Computed values

formula	symmetry	system	functional	remark	result
Pt₃La₂Si	Pmm2, No. 25	-	SevenNet-l3i5 (machine-learned potential)	-	lowest ω_opt(Γ) (< 0 if imaginary) 29.83 cm^-1
AgSbF₆	R-3, No. 148	-	DFT-r2SCAN	doubtful: it relaxed to a cell whose proportions differ from the given one's by over 8%	orientationally averaged effective hole mass (harmonic average) 6.875 m_0; G_H 5.16 GPa; aggregate Young's modulus Y (VRH) 13.66 GPa; elastic stiffness coefficient c11 20.28 GPa; elastic stiffness coefficient c12 5.95 GPa
Zn₂CdS₃	P3m1, No. 156	biaxial ε_∥ = +0.8%, (11-20) plane	GLLB-SC	-	orientationally averaged effective hole mass (harmonic average) 0.539 m_0
In₄CaSb₂	R-3m, No. 166	-	DFT-PBEsol	-	ΔE_f -0.17 eV per atom